1. TlPdF3 in Pm-3m: MACE-MPA-0 (machine-learned potential) G_VRH 19.85 GPa, Young's modulus E in the Hill approximation 54.02 GPa, single-crystal elastic constant C11 108.6 GPa, single-crystal elastic constant C12 42.42 GPa, single-crystal elastic constant C44 13.93 GPa, polycrystalline Poisson's ratio ν (Hill average) 0.360
2. Nb3ZnIn2 in P4/mmm: DFT-r2SCAN G_VRH 62.37 GPa, Young's modulus E in the Hill approximation 163.6 GPa, single-crystal elastic constant C11 282.4 GPa, single-crystal elastic constant C12 64.37 GPa, single-crystal elastic constant C13 99.61 GPa, single-crystal elastic constant C33 212.6 GPa
3. MnCr2SiSe6 in R3: MACE-MPA-0 (machine-learned potential) G_VRH 34.02 GPa, Young's modulus E in the Hill approximation 86.61 GPa, single-crystal elastic constant C11 116.9 GPa, single-crystal elastic constant C12 44.73 GPa, single-crystal elastic constant C13 42.03 GPa, single-crystal elastic constant C33 86.85 GPa
4. IrGe in P213: MACE-MPA-0 (machine-learned potential) G_VRH 48.46 GPa, Young's modulus E in the Hill approximation 135.2 GPa, single-crystal elastic constant C11 283.4 GPa, single-crystal elastic constant C12 179.0 GPa, single-crystal elastic constant C44 46.10 GPa, polycrystalline Poisson's ratio ν (Hill average) 0.395
5. YGaBr6 in Fm-3m: AM05 G_VRH 16.86 GPa, Young's modulus E in the Hill approximation 43.14 GPa, single-crystal elastic constant C11 76.94 GPa, single-crystal elastic constant C12 10.31 GPa, single-crystal elastic constant C44 10.29 GPa
6. NaPbRhH6 in F-43m: MACE-MPA-0 (machine-learned potential) G_VRH 11.92 GPa, Young's modulus E in the Hill approximation 32.62 GPa, single-crystal elastic constant C11 66.72 GPa, single-crystal elastic constant C12 28.58 GPa, single-crystal elastic constant C44 8.62 GPa, polycrystalline Poisson's ratio ν (Hill average) 0.368
7. Ca2ZnGe in Fm-3m, at the lattice parameters of Ca2ZnSn: DFT-PBEsol G_VRH 25.80 GPa, Young's modulus E in the Hill approximation 59.08 GPa, single-crystal elastic constant C11 60.97 GPa, single-crystal elastic constant C12 11.11 GPa, single-crystal elastic constant C44 26.40 GPa, polycrystalline Poisson's ratio ν (Hill average) 0.145
8. K5AgO2Se in P4/mmm, at the lattice parameters of K5AgO2Po: PET-MAD-S 1.6 (machine-learned potential) G_VRH 9.37 GPa, Young's modulus E in the Hill approximation 24.15 GPa, single-crystal elastic constant C11 35.30 GPa, single-crystal elastic constant C12 5.87 GPa, single-crystal elastic constant C13 11.36 GPa, single-crystal elastic constant C33 46.10 GPa
9. 6H-carborundum in P63mc: MACE-MPA-0 (machine-learned potential) G_VRH 161.5 GPa, Young's modulus E in the Hill approximation 388.6 GPa, single-crystal elastic constant C11 450.3 GPa, single-crystal elastic constant C12 136.5 GPa, single-crystal elastic constant C13 62.00 GPa, single-crystal elastic constant C33 540.5 GPa; vs expt.: shear modulus = 194 GPa (6H, ceramic, representative of fully dense polycrystal), Young's modulus = 442 GPa (6H, ceramic, 298 K, hot-pressed SiC-N grade, minor sintering additives, about 0.6 wt% O), C11 = 500 GPa (6H, single crystal, 298 K, mixed polytype specimen, predominantly 6H), C12 = 92 GPa (6H, 300 K, ultrasonic resonance), C13 = 52 GPa (6H), C33 = 553 GPa (6H)
10. Ag7Zn3 in C2/m: PET-OMat-S (machine-learned potential) G_VRH 19.40 GPa, Young's modulus E in the Hill approximation 54.09 GPa, polycrystalline Poisson's ratio ν (Hill average) 0.394, polycrystalline longitudinal sound velocity 3.446 km/s, polycrystalline transverse sound velocity 1.442 km/s, Debye temperature from elastic constants 189.1 K
11. LiCuIn2Se4 in I-42m: MACE-MPA-0 (machine-learned potential) G_VRH 16.23 GPa, Young's modulus E in the Hill approximation 42.72 GPa, single-crystal elastic constant C11 50.93 GPa, single-crystal elastic constant C12 33.99 GPa, single-crystal elastic constant C13 31.83 GPa, single-crystal elastic constant C33 51.75 GPa
12. Ag2HgGeSe3Te in Cm: PET-OMat-S (machine-learned potential) G_VRH 13.62 GPa, Young's modulus E in the Hill approximation 36.81 GPa, polycrystalline Poisson's ratio ν (Hill average) 0.351, polycrystalline longitudinal sound velocity 3.113 km/s, polycrystalline transverse sound velocity 1.490 km/s, Debye temperature from elastic constants 162.6 K
13. PuIn2 in Fd-3m: PET-OMat-S (machine-learned potential) G_VRH 28.88 GPa, Young's modulus E in the Hill approximation 72.48 GPa, single-crystal elastic constant C11 87.99 GPa, single-crystal elastic constant C12 29.90 GPa, single-crystal elastic constant C44 28.77 GPa, polycrystalline Poisson's ratio ν (Hill average) 0.255
14. Ir2Ge3 in C2/c: PET-OMat-S (machine-learned potential) G_VRH 53.63 GPa, Young's modulus E in the Hill approximation 140.9 GPa, polycrystalline Poisson's ratio ν (Hill average) 0.314, polycrystalline longitudinal sound velocity 4.227 km/s, polycrystalline transverse sound velocity 2.203 km/s, Debye temperature from elastic constants 279.5 K
15. MgTaNi2 in P4/mmm: SevenNet-l3i5 (machine-learned potential) G_VRH 34.58 GPa, Young's modulus E in the Hill approximation 93.19 GPa, single-crystal elastic constant C11 133.1 GPa, single-crystal elastic constant C12 108.4 GPa, single-crystal elastic constant C13 66.84 GPa, single-crystal elastic constant C33 166.0 GPa
16. silicon monoarsenide (SiAs) in R3m: r²SCAN+D3(BJ) G_VRH 27.78 GPa, Young's modulus E in the Hill approximation 67.39 GPa, single-crystal elastic constant C11 159.4 GPa, single-crystal elastic constant C12 33.09 GPa, single-crystal elastic constant C13 9.79 GPa
17. Au6BBi2 in Fm-3m, on the lattice of Pd6BBi2: PET-OMat-S (machine-learned potential) G_VRH 11.01 GPa, Young's modulus E in the Hill approximation 32.48 GPa, single-crystal elastic constant C11 260.4 GPa, single-crystal elastic constant C12 190.2 GPa, single-crystal elastic constant C44 3.70 GPa, polycrystalline Poisson's ratio ν (Hill average) 0.475
18. Sr2BiNbO6 in C2/m: MACE-MPA-0 (machine-learned potential) G_VRH 43.87 GPa, Young's modulus E in the Hill approximation 117.6 GPa, polycrystalline Poisson's ratio ν (Hill average) 0.340, polycrystalline longitudinal sound velocity 5.408 km/s, polycrystalline transverse sound velocity 2.661 km/s, Debye temperature from elastic constants 357.8 K
19. SrVF6 in Fm-3m, at the lattice parameters of SrMoF6: PET-OMat-S (machine-learned potential) G_VRH 14.17 GPa, Young's modulus E in the Hill approximation 36.92 GPa, single-crystal elastic constant C11 68.80 GPa, single-crystal elastic constant C12 12.49 GPa, single-crystal elastic constant C44 8.60 GPa, polycrystalline Poisson's ratio ν (Hill average) 0.303
20. Ga4AlSb2As3 in Imm2: DFT-PBEsol G_VRH 36.24 GPa, Young's modulus E in the Hill approximation 90.87 GPa, polycrystalline Poisson's ratio ν (Hill average) 0.254, empirically estimated Vickers hardness 5.473 GPa, polycrystalline longitudinal sound velocity 4.628 km/s
21. BaAgTeF in P4/nmm: DFT-PBEsol G_VRH 18.02 GPa, Young's modulus E in the Hill approximation 48.14 GPa, single-crystal elastic constant C11 93.52 GPa, single-crystal elastic constant C12 29.19 GPa, single-crystal elastic constant C13 39.89 GPa
22. Cs2Ca2PAs in P4mm: MACE-MPA-0 (machine-learned potential) G_VRH 11.44 GPa, Young's modulus E in the Hill approximation 29.59 GPa, single-crystal elastic constant C11 49.43 GPa, single-crystal elastic constant C12 11.23 GPa, single-crystal elastic constant C13 17.82 GPa, single-crystal elastic constant C33 27.30 GPa
23. AlGaS2Te in P43: PET-MAD-S 1.6 (machine-learned potential) G_VRH 23.24 GPa, Young's modulus E in the Hill approximation 55.98 GPa, maximum phonon frequency at Γ (simulation cell) 442.1 cm⁻¹, relative energy E_rel (reference: Pmm2 ordering) -0.691 meV per atom, polycrystalline Poisson's ratio ν (Hill average) 0.205, polycrystalline longitudinal sound velocity 4.108 km/s
24. Ti2TaMoCu2 in P4mm: EAM (force field) G_VRH 51.79 GPa, Young's modulus E in the Hill approximation 136.5 GPa, single-crystal elastic constant C11 161.6 GPa, single-crystal elastic constant C12 103.0 GPa, single-crystal elastic constant C13 107.7 GPa, single-crystal elastic constant C33 161.5 GPa
25. Ta2HfVC3 in Cm: PET-OMat-S (machine-learned potential) G_VRH 132.1 GPa, Young's modulus E in the Hill approximation 329.8 GPa, polycrystalline Poisson's ratio ν (Hill average) 0.248, polycrystalline longitudinal sound velocity 5.741 km/s, polycrystalline transverse sound velocity 3.321 km/s, Debye temperature from elastic constants 473.8 K
26. diyttrium triselenide (Y2Se3) in R-3: SevenNet-l3i5 (machine-learned potential) G_VRH 20.86 GPa, Young's modulus E in the Hill approximation 53.58 GPa, single-crystal elastic constant C11 71.58 GPa, single-crystal elastic constant C12 27.89 GPa, single-crystal elastic constant C13 27.15 GPa, single-crystal elastic constant C33 64.83 GPa
27. Sn2Mg2SeTe3 in R-3m: PET-OMAD-S (machine-learned potential) G_VRH 26.08 GPa, Young's modulus E in the Hill approximation 66.07 GPa, single-crystal elastic constant C11 72.96 GPa, single-crystal elastic constant C12 28.81 GPa, single-crystal elastic constant C13 35.86 GPa, single-crystal elastic constant C33 79.82 GPa
28. cadmium hexafluorozirconate (CdZrF6) in P-31c: SevenNet-l3i5 (machine-learned potential) G_VRH 16.56 GPa, Young's modulus E in the Hill approximation 35.33 GPa, single-crystal elastic constant C11 23.55 GPa, single-crystal elastic constant C12 0.72 GPa, single-crystal elastic constant C13 9.64 GPa, single-crystal elastic constant C33 49.63 GPa
29. RbAgF6 in R-3: DFT-PBEsol G_VRH 7.02 GPa, Young's modulus E in the Hill approximation 18.26 GPa, single-crystal elastic constant C11 27.34 GPa, single-crystal elastic constant C12 9.78 GPa, single-crystal elastic constant C13 6.71 GPa, single-crystal elastic constant C33 36.85 GPa
30. Ti5Ta4Cu in P4/mmm: MACE-MPA-0 (machine-learned potential) G_VRH 15.40 GPa, Young's modulus E in the Hill approximation 44.38 GPa, single-crystal elastic constant C11 141.0 GPa, single-crystal elastic constant C12 138.9 GPa, single-crystal elastic constant C13 118.0 GPa, single-crystal elastic constant C33 126.3 GPa
31. Cs2RuF6 in P-3m1: BLYP G_VRH 7.48 GPa, Young's modulus E in the Hill approximation 20.01 GPa, single-crystal elastic constant C11 36.71 GPa, single-crystal elastic constant C12 17.91 GPa, single-crystal elastic constant C13 13.74 GPa, single-crystal elastic constant C33 25.75 GPa
32. La6YSe8 in Fm-3m: PET-OMat-S (machine-learned potential) G_VRH 29.61 GPa, Young's modulus E in the Hill approximation 75.88 GPa, single-crystal elastic constant C11 139.3 GPa, single-crystal elastic constant C12 17.18 GPa, single-crystal elastic constant C44 17.39 GPa, polycrystalline Poisson's ratio ν (Hill average) 0.281